First-principles data

r2SCAN+SOC predicts that NbW2Mo9 (space group #71) has a V/N of 16 A^3/atom.
r²SCAN gives ZrMoSe4 (space group C2/m) a magnetic moment per atom of 0.3 μB/atom.